Calculated properties

We ran DFT-r2SCAN on La4RhIn12 (space group Im-3m) and found that its field gradient Vzz (La) is 5.20 ×10²¹ V/m², its field gradient's asymmetry (La) is 0.00, its quadrupole coupling size (La) is 25.9 MHz, its highest NQR line (La) is 5.55 MHz and its field gradient Vzz (Rh) is 0.00 ×10²¹ V/m². We ran DFT-r2SCAN on Sc2CoAs (space group Amm2) and found that its field gradient Vzz (Co) is 4.73 ×10²¹ V/m², its field gradient's asymmetry (Co) is 0.42, its quadrupole coupling size (Co) is 48.0 MHz, its highest NQR line (Co) is 10.1 MHz, its field gradient Vzz (As) is -5.07 ×10²¹ V/m² and its field gradient's asymmetry (As) is 0.37.